The (001) surface of MgRuO4 [P2/c] (thickness t = 7.6 Å) was studied in AM05, where its electron work function equals 5.51 eV.
double perovskite Sm2MnNiO6 was studied in DFT (r2SCAN), where its largest local magnetic moment (spin contribution) equals 4.881 μ_B.
Within hybrid DFT (HSE06), In6Al3GaP10 [C2] is found to have a calculated Eg of 2.05 eV.
Within SevenNet-l3i5 (machine-learned potential), a neutral C vacancy (next to 1 Cr, 1 Ta and 4 Zr) in CrZr2TaC4 [Cmmm] (32-atom cell, from the pure elements) is found to have a defect formation enthalpy ΔHf of 0.63 eV.
Within DFT-PBEsol, Cs2La2SnPbF12 [P3] is found to have an energy of mixing ΔE_mix (reference states: CsLaPbF6 and CsLaSnF6, both in space group P321) of 1.288 meV/atom.
ordered RbI1.75Cl0.25 [Amm2] was studied in DFT (LDA), where its formation enthalpy equals -1.40 eV per atom.
Sr on the Ba site in SrSi2-type barium disilicide (1 out of 8) was studied in DFT-PBEsol, where its ΔE_sub equals 0.07 eV.
MnCo2Sn [Fm-3m] was studied in DFT-PBEsol (remark: doubtful), where its spin polarization around the Fermi energy equals 48.82 %.
Ag2MnAlS4 [I-4] was studied in DFT (LDA), where its spin polarization around the Fermi energy equals 92.99 % and its largest local magnetic moment (spin contribution) equals 4.166 μ_B.
A neutral Rh antisite on the Cu site in LaRh2Cu4 [I4/mmm] (28-atom cell, μi = μi(pure element)) was studied in hybrid DFT (HSE06) (remark: doubtful: it includes the strain energy of another functional's geometry), where its defect formation enthalpy ΔHf equals -0.43 eV.
Within DFT (LDA), Mg on the Sc site in ScCu5 [F-43m] (12.5% Mg doping) is found to have a N(E) within ~0.4 eV of EF of 0.498 states/eV per atom.
Mg4CuZn [I422] was studied in optB88-vdW (remark: doubtful: it includes the strain energy of another functional's geometry), where its formation enthalpy equals -0.09 eV per atom.